Computed values

Q: What does r2SCAN give for Rb$_3$Ag$_3$Sb$_2$ (R-3m)?
A: The softest optical mode frequency at q = 0 (negative if unstable) is 41.20 cm-1, the average ε$_∞$ is 6.896 and the polarization-averaged long-wavelength refractive index is 2.626.

Q: What does r2SCAN give for Pd$_2$Cd$_5$Au (Cmmm)?
A: The softest optical mode frequency at q = 0 (negative if unstable) is 29.44 cm-1.

Q: What does PBEsol give for ScAgCuMg (F-43m)?
A: The softest optical mode frequency at q = 0 (negative if unstable) is 90.34 cm-1.

Task: estimate the r2SCAN result for CdPtH$_6$ (R-3) (in the PdPtH$_6$ lattice).
Answer: softest optical mode frequency at q = 0 (negative if unstable) 27.20 cm-1

Q: What does HSE06 give for Ba2Mg2P2O (I4/mmm)?
A: The softest optical mode frequency at q = 0 (negative if unstable) is 76.68 cm-1.

Q: What does PET-MAD-S 1.6 (machine-learned potential) give for ordered Ba$_{0.25}$Ca$_{0.75}$Sn$_2$ (R32)?
A: The softest optical mode frequency at q = 0 (negative if unstable) is -69.17 cm-1.

Q: What does PBEsol give for CaSiN2 (I-42d)?
A: The softest optical mode frequency at q = 0 (negative if unstable) is 157.4 cm-1, the average ε$_∞$ is 5.066, the polarization-averaged long-wavelength refractive index is 2.251 and the extraordinary minus ordinary refractive index is -0.034.

Q: What does MACE-MPA-0 (machine-learned potential) give for PbHg4S5 (Imm2)?
A: The softest optical mode frequency at q = 0 (negative if unstable) is 18.34 cm-1.